Formula	Space group	Method	Remark	Calculated Eg [eV]
Ca2Cu3In	Fmmm	DFT-r2SCAN	-	0.00
K3TmNb2O8	P-3m1	DFT-HSE06	4f levels left out	5.98
NH4BeCl3	P1	r2SCAN+rVV10	-	5.81
Zr2Te4O11Cl2	P-1	DFT-HSE06	-	4.19
Nb2NiB3	Fmmm	DFT-r2SCAN	-	0.00
Ni2Ge(BO3)2	R-3	DFT-HSE06	-	3.99
SrIrF6	P-1	DFT-HSE06	-	2.14
K2HgNpCl6	R3	DFT-HSE06	-	2.55
Mg3UN4	I4/mmm	DFT-HSE06	-	2.67
AgCu3Se2	C2/m	DFT-HSE06	-	0.00
CaMgSe2	Cmcm	r2SCAN+rVV10	-	2.94
Ti2Ta2Nb3	C2/m	DFT-r2SCAN	-	0.00
La3PuO6Cl3	P21	r2SCAN+U	-	1.10
C13H16N2O2S	P-1	r2SCAN+rVV10	-	2.48
LiTaO2	P63/mmc	DFT-HSE06	-	2.71
C17H19MnO2	P-1	r2SCAN+rVV10	-	2.79
K3NdSm2Te6	C2/m	r2SCAN+rVV10	4f levels left out	1.50
Rb3CdFe2F9	C2	DFT-HSE06	-	3.08
Ni2CrSe4	Imma	DFT-r2SCAN	-	0.00
Gd6H2C3O	C2/m	DFT-HSE06	-	0.00
Pd2VO6	P42/mnm	DFT-HSE06	-	1.25
BaPuAu2Sn2	P-3m1	DFT-HSE06	-	0.00
LiPbYF6	P-31c	DFT-HSE06	-	6.79
KAcAu2As2	P-3m1	r2SCAN+rVV10	-	0.00